Task: estimate the r2SCAN result for Ag2O3 (Fdd2).
Answer: formation enthalpy -0.04 eV/atom
In the lab, it shows a formation enthalpy of 33.9 kJ/mol (298 K).

Q: What does r²SCAN+rVV10 give for Ca2P2S6 (C2/m)?
A: The formation enthalpy is -1.19 eV/atom.

Q: What does r²SCAN+U give for a substitutionally disordered alloy of V0.75Sn0.25O2 (Pmma) (remark: The cell didn't keep the structure that is given, since the atoms of one kind of site moved 0.18 Å together, so its values are those of a distorted form)?
A: The formation enthalpy is -2.31 eV/atom.

Task: estimate the r2SCAN result for a substitutionally disordered alloy of MgAlRhO4 (Fd-3m).
Answer: formation enthalpy -2.38 eV/atom

Task: estimate the r2SCAN result for a substitutionally disordered alloy of Ga0.967B0.033P (P63mc).
Answer: formation enthalpy -0.50 eV/atom

Q: What does r2SCAN give for a substitutionally disordered alloy of Ba3Nb1.5As0.5O8 (R-3m)?
A: The formation enthalpy is -3.00 eV/atom.

Task: estimate the r²SCAN+rVV10 result for NbP2S6 (P1).
Answer: formation enthalpy -0.53 eV/atom

Task: estimate the r2SCAN result for a random alloy of Hf3.75Ti1.25Si4 (P41212).
Answer: formation enthalpy -0.82 eV/atom

Task: estimate the r2SCAN result for Sr2CoTaO6 (Fm-3m).
Answer: formation enthalpy -2.83 eV/atom

Q: What does r2SCAN give for a substitutionally disordered alloy of Ti2.25Ta0.75Ge (I-4)?
A: The formation enthalpy is -0.46 eV/atom.

Task: estimate the r2SCAN result for Ba2AlSn2 (C2/m).
Answer: formation enthalpy -0.62 eV/atom

Q: What does r2SCAN give for Ca2Hf7O16 (R-3)?
A: The formation enthalpy is -3.74 eV/atom.